Simulation summary

r2SCAN molecular dynamics predicts that the recoil ejection of O from the surface of (10-10)-oriented ruthenium with 17.4 × 10¹⁴ oxygen atoms/cm² added to its bare surface (single trajectory, topmost O bonded to 2 Ru atoms of the slab and given 6.749 eV of kinetic energy along the outward normal, 0.92 nm² supercell, T = 0 K) has a kinetic energy of the O along the normal (at 6.14 fs) of 5.58 eV, a kinetic energy of the O along the normal (at 13.39 fs) of 3.44 eV, a kinetic energy of the O along the normal (at 22.59 fs) of 2.01 eV, a kinetic energy of the O along the normal (at 34.46 fs) of 1.04 eV, a kinetic energy of the O along the normal (at 49.48 fs) of 0.55 eV and a kinetic energy of the O along the normal (at 72.99 fs) of 0.28 eV.